At the r2SCAN level, melt-quenched amorphous SiH (atomic ratio Si:H = 71:29, density 2.209 g/cm³) (remark: a learned potential made the glass) shows a low-frequency dielectric constant of 19.112.
At the r2SCAN level, melt-quenched amorphous Se$_{0.76}$Sb$_{0.17}$Ga$_{0.07}$ shows a low-frequency dielectric constant of 15.421.
At the r2SCAN level, amorphous As13Te87 shows a low-frequency dielectric constant of 25.596.
At the r2SCAN level, amorphous Bi59La41 oxide (remark: a learned potential made the glass) shows a low-frequency dielectric constant of 23.707.
According to r2SCAN, amorphous Sb15Se51S34 has a low-frequency dielectric constant of 9.120.
At the r2SCAN level, melt-quenched amorphous silicon-nitrogen (58 at.% Si and 42 at.% N, density 2.467 g/cm³) (remark: a learned potential made the glass) shows a low-frequency dielectric constant of 11.817.
At the r2SCAN level, amorphous In11Se50Te39 shows a low-frequency dielectric constant of 23.187.
According to r2SCAN, melt-quenched amorphous Si$_{0.6}$Bi$_{0.25}$Hf$_{0.15}$O$_x$ (remark: a learned potential made the glass) has a low-frequency dielectric constant of 8.957.
At the r2SCAN level, amorphous Si76H10N7O7 at 2.179 g/cm³ (remark: a learned potential made the glass) shows a low-frequency dielectric constant of 13.220.
According to r2SCAN, melt-quenched amorphous Se$_{0.68}$Sb$_{0.17}$S$_{0.15}$ has a low-frequency dielectric constant of 11.224.
At the r2SCAN level, amorphous Sb9Se91 shows a low-frequency dielectric constant of 9.088.
According to r2SCAN, melt-quenched amorphous Te$_{0.7}$Se$_{0.24}$Sb$_{0.06}$ has a low-frequency dielectric constant of 23.784.
At the r2SCAN level, melt-quenched amorphous Te$_{0.89}$Ga$_{0.11}$ shows a low-frequency dielectric constant of 34.078.
According to r2SCAN, amorphous Bi67W33 oxide (remark: a learned potential made the glass) has a low-frequency dielectric constant of 23.222.
According to r2SCAN, melt-quenched amorphous Te$_{0.81}$As$_{0.19}$ has a low-frequency dielectric constant of 31.370.
At the r2SCAN level, amorphous Bi25Ga15Te60 oxide (remark: a learned potential made the glass) shows a low-frequency dielectric constant of 20.279.
According to r2SCAN, amorphous Ge37In20Se43 (remark: a learned potential made the glass) has a low-frequency dielectric constant of 23.748.
According to r2SCAN, amorphous Ge5Te81Se14 has a low-frequency dielectric constant of 27.714.
At the r2SCAN level, melt-quenched amorphous antimony-selenium (20 at.% Sb and 80 at.% Se) shows a low-frequency dielectric constant of 14.319.
At the r2SCAN level, amorphous Ge33As17Te50 (remark: a learned potential made the glass) shows a low-frequency dielectric constant of 21.853.
According to r2SCAN, melt-quenched amorphous Sb$_{0.37}$S$_{0.35}$Se$_{0.28}$ has a low-frequency dielectric constant of 18.900.